Q: What does r2SCAN+rVV10 give for Al substituting for Co in Sr3CoPtO6 (space group R-3c) (1 in 4)?
A: The net spin moment of the cell is 8 μB and the largest spin moment on one atom is 2.430 μB.

Q: What does DFT (r2SCAN) give for a Cr-for-Si substitution (Cr_Si) in BaSi2 (space group P4332) (1 in every 16 substituted) (remark: doubtful: the moment doesn't fit the electron count, so bands are partly filled on this k-mesh)?
A: The net spin moment of the cell is 4.371 μB and the largest spin moment on one atom is 3.753 μB.

Task: estimate the TASK result for a Mn-for-Ge substitution (Mn_Ge) (site 5 of 7) in Ge7C (space group Imm2) (1 in every 28 substituted) (remark: doubtful: the moment doesn't fit the electron count, so bands are partly filled on this k-mesh).
Answer: net spin moment of the cell 3.656 μB and largest spin moment on one atom 3.774 μB

Task: estimate the LDA+U+SOC result for V substituting for Mo (site 2 of 2) in beta-MgMoO4 (space group C2/m) (1 in 4).
Answer: net spin moment of the cell 0.998 μB, largest spin moment on one atom 0.330 μB and largest orbital moment on one atom, in size 0.008 μB

Q: What does DFT-LDA give for Br substituting for O (6-fold site) in Sr6HfO8 (space group Fm-3m) (12.5% Br) (remark: doubtful: the moment doesn't fit the electron count, so bands are partly filled on this k-mesh)?
A: The net spin moment of the cell is 0.759 μB and the largest spin moment on one atom is 0.014 μB.

Task: estimate the GAM result for a neutral Ac monovacancy (V_Ac) in a sheet of AcPtI (24-atom host supercell) (remark: doubtful: the moment doesn't fit the electron count, so bands are partly filled on this k-mesh).
Answer: net spin moment of the cell 0.710 μB and largest spin moment on one atom 0.029 μB

Task: estimate the optPBE-vdW result for a Sb-for-Ti substitution (Sb_Ti) in MgTiF6 (space group R-3) (1 in every 4 substituted).
Answer: net spin moment of the cell 0.999 μB and largest spin moment on one atom 0.332 μB

Q: What does DFT (PBEsol) give for a Mn-for-B substitution (Mn_B) in zinc-blende BN (1 in every 27 substituted)?
A: The net spin moment of the cell is 4 μB.

Q: What does AM05 give for a Pb-for-Ga substitution (Pb_Ga) in Sr3Ga3Si2SbO14 (space group P321) (1 in every 6 substituted)?
A: The net spin moment of the cell is 1 μB and the largest spin moment on one atom is 0.237 μB.

Task: estimate the DFT (r2SCAN) result for In substituting for Sn (site 1 of 2) in Sn2GeSi11 (space group Cm) (1 in 6) (remark: doubtful).
Answer: net spin moment of the cell 0.343 μB and largest spin moment on one atom 0.032 μB

Task: estimate the hybrid DFT (HSE06) result for a neutral As monovacancy (V_As) (site 1 of 5) in ordered GaP0.375As0.625 (space group R3m) (48-atom host supercell) (remark: doubtful).
Answer: net spin moment of the cell 1 μB and largest spin moment on one atom 0.126 μB

Q: What does N12 give for a Co-for-Nb substitution (Co_Nb) in NbTe4 (space group C2/c) (1 in every 6 substituted) (remark: doubtful: the moment doesn't fit the electron count, so bands are partly filled on this k-mesh)?
A: The net spin moment of the cell is 2.741 μB and the largest spin moment on one atom is 1.624 μB.

Task: estimate the DFT (PBEsol) result for a neutral Te monovacancy (V_Te) (next to 3 Be and 1 Hg) in Be3HgZn2Te6 (space group P3m1) (36-atom host supercell) (remark: doubtful).
Answer: net spin moment of the cell 0.443 μB and largest spin moment on one atom 0.040 μB

Task: estimate the DFT (r2SCAN) result for a neutral Hg monovacancy (V_Hg) (site 1 of 2) in HgZn2Te3 (space group Cm) (36-atom host supercell) (remark: doubtful).
Answer: net spin moment of the cell 0.109 μB and largest spin moment on one atom 0.034 μB

Q: What does DFT-LDA give for a neutral Se vacancy in a sheet of Hf3S2SeTe3 (36-atom cell) (remark: doubtful)?
A: The net spin moment of the cell is 0.000 μB.

Task: estimate the DFT (r2SCAN) result for a Rh-for-Al substitution (Rh_Al) (4-fold site) in brownmillerite-type Ca2Al2O5 (1 in every 8 substituted).
Answer: net spin moment of the cell 2 μB and largest spin moment on one atom 1.122 μB

Q: What does DFT (r2SCAN) give for a Rh-for-Ta substitution (Rh_Ta) in Ta2O5 (space group Pmmn) (25% Rh substitution) (remark: doubtful: the moment doesn't fit the electron count, so bands are partly filled on this k-mesh)?
A: The net spin moment of the cell is 0.556 μB and the largest spin moment on one atom is 0.226 μB.

Q: What does rVV10 give for an As-for-Se substitution (As_Se) (next to 3 Hf) in Hf2PtS4Se2 (space group P3m1) (12.5% As substitution) (remark: doubtful: the moment doesn't fit the electron count, so bands are partly filled on this k-mesh)?
A: The net spin moment of the cell is 0.522 μB and the largest spin moment on one atom is 0.121 μB.

Task: estimate the PBEsol+D3 result for Ag substituting for Pb in α-PbO (space group P4/nmm) (6.25% Ag).
Answer: net spin moment of the cell 0.999 μB and largest spin moment on one atom 0.376 μB

Q: What does PBEsol+U give for Mn substituting for Mg (5-fold site) in Mg3BN3 (space group P4/mmm) (1 in 24)?
A: The net spin moment of the cell is 5.001 μB and the largest spin moment on one atom is 4.398 μB.

Task: estimate the HLE17 result for a neutral Zr monovacancy (V_Zr) in ZrSHCl (space group R3m) (28-atom host supercell).
Answer: net spin moment of the cell 2 μB and largest spin moment on one atom 0.251 μB

Q: What does PBEsol+U give for a Hg-for-Na substitution (Hg_Na) in KNa2VO4 (space group I-42m) (1 in every 8 substituted)?
A: The net spin moment of the cell is 1 μB and the largest spin moment on one atom is 0.357 μB.

Q: What does hybrid DFT (HSE06) give for an As-for-Se substitution (As_Se) (next to 4 Zn) in ordered Cd0.5Zn0.5S0.25Se0.75 (space group R3m) (1 in every 12 substituted) (remark: doubtful)?
A: The net spin moment of the cell is 0.000 μB and the largest spin moment on one atom is 0.000 μB.

Task: estimate the vdW-DF-cx result for Na substituting for In in wurtzite InN (space group P63mc) (1 in 24) (remark: doubtful: the moment doesn't fit the electron count, so bands are partly filled on this k-mesh).
Answer: net spin moment of the cell 1.857 μB and largest spin moment on one atom 0.239 μB

Task: estimate the DFT (r2SCAN) result for a Li-for-Sn substitution (Li_Sn) in 2H-SnS2 (space group P-3m1) (16.7% Li substitution).
Answer: net spin moment of the cell 3 μB and largest spin moment on one atom 0.307 μB

Q: What does LAK give for a Sr-for-La substitution (Sr_La) (6-fold site) in La3NbO7 (space group C2221) (16.7% Sr substitution)?
A: The net spin moment of the cell is 1 μB and the largest spin moment on one atom is 0.167 μB.

Task: estimate the DFT (r2SCAN) result for an As-for-Se substitution (As_Se) (next to 2 Bi, 3 In and 1 La) in LaIn2BiSe4 (space group P2/m) (1 in every 16 substituted) (remark: doubtful).
Answer: net spin moment of the cell 0.333 μB and largest spin moment on one atom 0.091 μB

Q: What does DFT (PBEsol) give for a Rh-for-Si substitution (Rh_Si) in ilmenite-type ZnSiO3 (space group R-3) (1 in every 8 substituted)?
A: The net spin moment of the cell is 1 μB and the largest spin moment on one atom is 0.478 μB.

Q: What does DFT (r2SCAN) give for a neutral Li antisite on the Nb site (Li_Nb) in ferroelectric LiNbO3 (40-atom host supercell)?
A: The net spin moment of the cell is 4 μB and the largest spin moment on one atom is 0.855 μB.

Task: estimate the TM result for a neutral Mo monovacancy (V_Mo) in MgSc2MoO6 (space group R3) (40-atom host supercell).
Answer: net spin moment of the cell 2 μB and largest spin moment on one atom 0.545 μB

Q: What does MGGAC give for a Te-for-I substitution (Te_I) in Sr2H2BrI (space group P4mm) (1 in every 8 substituted)?
A: The net spin moment of the cell is 0.997 μB.

Q: What does DFT (r2SCAN) give for a B-for-C substitution (B_C) in HfSiC2 (space group P-4m2) (1 in every 16 substituted)?
A: The net spin moment of the cell is 0.967 μB and the largest spin moment on one atom is 0.303 μB.